InGaTe₂ in P6₃mc, #186, atomically thin sheet, layer number N = 1 by PBE+D3(BJ) (remark: doubtful) -> electron affinity 3.9 eV
Al2PAs in R3m, (11-20) surface, 4.0 Å film by DFT (r2SCAN) -> electron affinity 3.7 eV
Li2SnF6 in P-31m, (10-10) surface, 17.5 Å film by DFT-PBE -> electron affinity 3.8 eV
(11-20) GaAlNAs surface in R3m, #160, thickness t = 5.3 Å by revPBE -> electron affinity 4.1 eV
(11-20) CdHgTe₂ surface in R3m, #160, thickness t = 4.7 Å by DFT (LDA) -> electron affinity 3.4 eV
SnSb₂S₂Te₂ in R3m, #160, atomically thin sheet, layer number N = 1 by hybrid DFT (HSE06) (remark: doubtful) -> electron affinity 4.7 eV
AlB₃N₄, atomically thin sheet by DFT (LDA) -> electron affinity 1.7 eV
SnSSe in P3m1, #156, atomically thin sheet, layer number N = 1 by PBE+D3 (remark: doubtful) -> electron affinity 5.2 eV
Na₂HCl, thin (11-20)-oriented layer, ~7 Å thick ({110} of the parent cubic lattice), outermost Cl replaced by I by SCAN -> electron affinity 1.7 eV
(11-20) YAlO₃ surface in R-3c, #167, thickness t = 5.3 Å by DFT-PBEsol -> electron affinity 2.3 eV
(010) GaAlP₂ surface in Pmc2₁, #26, thickness t = 13.3 Å by DFT (r2SCAN) -> electron affinity 3.7 eV
TiSiC2 in P3m1, (11-20) surface, 6.4 Å film by DFT-PBE -> electron affinity 3.6 eV
chalcopyrite CuAlSe2 in I-42d, (110) surface, 5.9 Å film by HSE03 -> electron affinity 4.8 eV
WSSe, neutral W vacancy in a sheet, 36-atom cell by hybrid DFT (HSE06) (remark: doubtful) -> electron affinity 4.7 eV
(11-20) ScAlO₃ surface in R3c, #161, thickness t = 7.7 Å by r2SCAN+D3(BJ) -> electron affinity 2.5 eV
(001) rock-salt LiCl surface in Fm-3m, #225, thickness t = 12.7 Å by HSEsol -> electron affinity 1.0 eV
(11-20) HgZnSSe surface in P3m1, #156, thickness t = 4.0 Å by PW91 -> electron affinity 3.8 eV
ZrTiSn₂S₈ in P2, #3, atomically thin sheet, number of layers: 2 by DFT (LDA) -> electron affinity 6.0 eV
(11-20) GaAl₂PAs₂ surface in P3m1, #156, thickness t = 4.0 Å by DFT (r2SCAN) -> electron affinity 3.7 eV
Sb₂Se₃ in Pnma, #62, atomically thin sheet, number of layers: 2 by DFT (LDA) -> electron affinity 4.4 eV; vs experiment: Sb2Se3 (Pnma): electron affinity = 4.15 eV
In3Ga3Se2Te4 in Cm, sheet, 1 layer by r2SCAN+D3(BJ) (remark: doubtful) -> electron affinity 3.9 eV
zinc-blende GaAs in F-43m, (110) surface, 10.0 Å film by SCAN -> electron affinity 4.1 eV; vs experiment: electron affinity = 4.07 eV (single crystal, (110) face, photoelectric threshold minus gap)
(11-20) HgZnSeTe surface in P3m1, #156, thickness t = 4.3 Å by vdW-DF-cx -> electron affinity 3.8 eV
(010) SiO₂ surface in Pna2₁, #33, thickness t = 7.1 Å by HSE06@PBE -> electron affinity 4.0 eV; vs experiment: SiO2 (amorphous): electron affinity = 0.9 eV (300 K, approximate)
(001) HfGeO₄ surface in I4₁/a, #88, thickness t = 8.0 Å by DFT-PBE -> electron affinity 4.0 eV
InTe, neutral Te vacancy in a sheet, 36-atom cell by HSE06+D3(BJ) (remark: doubtful) -> electron affinity 4.4 eV
(010) TaVO₅ surface in P2₁/m, #11, thickness t = 5.6 Å by HSEsol -> electron affinity 4.5 eV
(100) GaInAlN₃ surface in C2/m, #12, thickness t = 15.0 Å by DFT (LDA) -> electron affinity 6.8 eV
Ga4AlPAs4 in Cm, (010) surface, 4.0 Å film by DFT-PBEsol -> electron affinity 3.8 eV
zinc-blende CdSe in F-43m, (110) surface, 4.3 Å film by DFT-PBEsol -> electron affinity 3.8 eV; vs experiment: CdSe (P63mc): electron affinity = 4.95 eV (approximate value)
Sb4Se3Te3, S substituting for Te (site 3 of 3) in a sheet, 1 in 6 by DFT (r2SCAN) (remark: doubtful) -> electron affinity 4.6 eV
CsI, (110) film, about 10 Å thick, with Rb for the outermost Cs by DFT-PBEsol -> electron affinity 2.1 eV